Simulation summary

Si, chromium–tin complex (Crᵢ–Sn_Si), charge +1, spin 5/2, about C2v symmetry, nucleus: Si with 4 Si at 2.35 to 2.42 Å and 1 Cr at 2.74 Å, 2.74 Å from the atom with the most spin by HSE06 -> atomic spin population (Voronoi partitioning) 0.052 electrons, N_s↑ − N_s↓ in the atom's PAW sphere -0.001 electrons, integrated p spin density inside the atomic PAW sphere 0.006 electrons, integrated d spin density inside the atomic PAW sphere 0.005 electrons
ordered Hf₀.₅Zr₀.₅O₂ (space group Pc, no. 7), tantalum–gallium complex (Ta_Hf–Ga_Hf), polar orthorhombic phase, Hf and Zr in alternate (001) planes, charge -1, spin 1/2, about C1 symmetry, nucleus: Hf with 7 O at 2.04 to 2.26 Å, 3.77 Å from the atom with the most spin by r2SCAN on HSE06 geometries -> atomic spin population (Voronoi partitioning) 0.006 electrons
beta-Si₃N₄, silicon–aluminum complex (Si_N–Al_Si), charge +1, spin 1/2, on the N site with 3 Si at a mean 1.73 Å, about C1 symmetry, nucleus: Si with 1 N at 1.92 Å, 2 Si at 2.21 Å and 1 Al at 2.49 Å, part of the defect and with the most spin by r2SCAN on HSE06 geometries (remark: this charge is never the stable one) -> atomic spin population (Voronoi partitioning) 0.474 electrons
ferroelectric orthorhombic HfO₂, tantalum–lanthanum complex (Ta_Hf–La_Hf), charge -1, spin 1/2, about C1 symmetry, nucleus: Hf with 7 O at 2.04 to 2.24 Å, 3.51 Å from the atom with the most spin by r2SCAN on HSE06 geometries (remark: the electron may be partly the host's own) -> atomic spin population (Voronoi partitioning) 0.004 electrons
Ge, cadmium on a lattice site, at the measured lattice, charge 0, spin 1, about C3v symmetry, nucleus: Ge with 4 Ge at 2.41 to 2.45 Å, 2.41 Å from the atom with the most spin, mean of 3 alike by HSE06 (remark: probably depends on the cell's size; sensitive to the k-mesh) -> atomic spin population (Voronoi partitioning) 0.010 electrons, N_s↑ − N_s↓ in the atom's PAW sphere -0.001 electrons, integrated p spin density inside the atomic PAW sphere 0.004 electrons, integrated d spin density inside the atomic PAW sphere 0.002 electrons
GaP, substitutional niobium on the gallium site, charge +1, spin 1/2, about D2d symmetry, nucleus: Ga with 4 P at 2.35 to 2.38 Å, 3.91 Å from the atom with the most spin, mean of 8 alike by DD-PBE0 on HSE06 geometries -> atomic spin population (Voronoi partitioning) 0.015 electrons
alpha-quartz GeO₂, hydrogen–yttrium complex (Hᵢ–Y_Ge), charge +1, spin 1/2, about C1 symmetry, nucleus: Y with 7 O at 2.01 to 3.03 Å, part of the defect, 3.03 Å from the atom with the most spin by DD-PBE0 on HSE06 geometries (remark: a lower, rearranged state exists) -> atomic spin population (Voronoi partitioning) -0.002 electrons
A-type La₂O₃, oxygen–silicon complex (Oᵢ–Si_La), charge +2, spin 1/2, about Cs symmetry, nucleus: La with 8 O at 2.31 to 3.20 Å, 2.59 Å from the atom with the most spin, mean of 2 alike by HSE06 -> atomic spin population (Voronoi partitioning) -0.001 electrons, integrated p spin density inside the atomic PAW sphere 0.001 electrons, integrated d spin density inside the atomic PAW sphere -0.002 electrons
bixbyite Y₂O₃, substitutional bismuth on the yttrium site, charge +1, spin 1/2, on the Y site with 6 O at a mean 2.28 Å, about S6 symmetry, nucleus: Y with 6 O at 2.24 to 2.33 Å, 4.03 Å from the atom with the most spin, mean of 6 alike by PBEsol on HSE06 geometries (remark: this charge is never the stable one) -> atomic spin population (Voronoi partitioning) 0.002 electrons
monoclinic ZrO₂, vacancy–yttrium complex (Vac_O–Y_Zr), charge 0, spin 1/2, on the O site with 3 Zr at a mean 2.09 Å, about C1 symmetry, nucleus: Y with 6 O at 2.16 to 2.29 Å, part of the defect, 4.08 Å from the atom with the most spin by DD-PBE0 on HSE06 geometries -> atomic spin population (Voronoi partitioning) 0.144 electrons
InP, cadmium–cadmium complex (Cd_In–Cd_In), charge -1, spin 1/2, about C2v symmetry, nucleus: In with 4 P at 2.52 to 2.57 Å, 2.52 Å from the atom with the most spin, mean of 2 alike by DD-PBE0 on HSE06 geometries (remark: probably depends on the cell's size) -> atomic spin population (Voronoi partitioning) -0.002 electrons
HfSiO₄ (space group I4₁/amd, no. 141), phosphorus–aluminum complex (P_Si–Al_Si), charge -1, spin 1/2, about C1 symmetry, nucleus: P with 4 O at 1.60 to 1.69 Å, part of the defect and with the most spin by r2SCAN on HSE06 geometries (remark: this charge is never the stable one) -> atomic spin population (Voronoi partitioning) 0.478 electrons
AlN, titanium–silicon complex (Ti_Al–Si_Al), charge -1, spin 3/2, about C1 symmetry, nucleus: Ti with 4 N at 2.07 to 2.24 Å, part of the defect and with the most spin by r2SCAN on HSE06 geometries -> atomic spin population (Voronoi partitioning) 1.816 electrons
wurtzite GaN (space group P63mc), In on Ga's site next to a vacancy of N, charge +2, spin 1/2, about Cs symmetry, nucleus: Ga with 4 N at 1.94 to 1.95 Å, 3.29 Å from the atom with the most spin, mean of 2 alike by DD-PBE0 on HSE06 geometries -> atomic spin population (Voronoi partitioning) 0.004 electrons
MgO, substitutional technetium on the magnesium site, charge +2, spin 3/2, about Oh symmetry, nucleus: Tc with 6 O at 2.02 Å, part of the defect and with the most spin by DD-PBE0 on HSE06 geometries -> atomic spin population (Voronoi partitioning) 2.416 electrons
theta-Al₂O₃, hydrogen–vacancy complex (Hᵢ–Vac_Al), charge -1, spin 1/2, on the Al site with 4 O at a mean 1.77 Å, about Cs symmetry, nucleus: Al with 4 O at 1.73 to 1.79 Å, 3.19 Å from the atom with the most spin by HSE06 -> atomic spin population (Voronoi partitioning) -0.001 electrons
β-Ga₂O₃ (space group C2/m, no. 12), substitutional bismuth on the gallium site, charge +1, spin 1/2, on the Ga site with 6 O at a mean 2.00 Å, about Cs symmetry, nucleus: Bi with 6 O at 2.14 to 2.25 Å, part of the defect and with the most spin by r2SCAN on HSE06 geometries -> atomic spin population (Voronoi partitioning) 0.204 electrons
tetragonal rutile SnO₂, niobium–aluminum complex (Nb_Sn–Al_Sn), charge +1, spin 1/2, about Cs symmetry, nucleus: Sn with 6 O at 2.01 to 2.22 Å, 2.22 Å from the atom with the most spin by HSE06 -> atomic spin population (Voronoi partitioning) -0.006 electrons, N_s↑ − N_s↓ in the atom's PAW sphere -0.003 electrons, integrated p spin density inside the atomic PAW sphere -0.006 electrons, integrated d spin density inside the atomic PAW sphere -0.003 electrons, f-orbital spin population in the atom's PAW sphere 0.001 electrons
zinc-blende Si₀.₅Ge₀.₅ (space group F4̄3m, no. 216), interstitial vanadium atom, an ordered alloy, charge +1, spin 2, about Td symmetry, nucleus: Ge with 4 Si at 2.38 to 2.40 Å, 4.89 Å from the atom with the most spin, mean of 4 alike by r2SCAN on HSE06 geometries (remark: the ground state is unsure; a mean over unlike nuclei or directions) -> atomic spin population (Voronoi partitioning) 0.012 electrons
h-BN (space group P63/mmc), N on B's site next to a vacancy of B, at the measured lattice, charge 0, spin 1/2, about Cs symmetry, nucleus: N with 3 B at 1.44 to 1.49 Å, 2.46 Å from the atom with the most spin by r2SCAN on HSE06 geometries -> atomic spin population (Voronoi partitioning) 0.025 electrons
α-quartz SiO₂, hafnium–boron complex (Hf_Si–B_Si), charge 0, spin 1/2, about C1 symmetry, nucleus: Hf with 4 O at 1.90 to 2.03 Å, part of the defect, 2.03 Å from the atom with the most spin by r2SCAN on HSE06 geometries -> atomic spin population (Voronoi partitioning) 0.003 electrons
GaAs, oxygen–arsenic complex (O_As–As_Ga), charge 0, spin 1/2, about C3v symmetry, nucleus: Ga with 1 O at 1.98 Å and 3 As at 2.45 to 2.51 Å, 3.82 Å from the atom with the most spin, mean of 3 alike by r2SCAN on HSE06 geometries (remark: this charge is never the stable one; the cell is far too small for this state) -> atomic spin population (Voronoi partitioning) 0.052 electrons
rutile TiO2 (space group P42/mnm), Mn on Ti's site, charge -1, spin 2, about D2h symmetry, nucleus: Ti with 6 O at 1.89 to 2.00 Å, 2.9 Å from the atom with the most spin, mean of 2 alike by PBEsol on HSE06 geometries -> atomic spin population (Voronoi partitioning) 0.037 electrons
4H-SiC (space group P6₃mc, no. 186), substitutional molybdenum on the silicon site, 4H polytype, charge -1, spin 3/2, on the quasi-cubic site of Si, about Cs symmetry, nucleus: Si with 4 C at 1.85 to 1.89 Å, 3.11 Å from the atom with the most spin, mean of 2 alike by PBEsol on HSE06 geometries -> atomic spin population (Voronoi partitioning) 0.035 electrons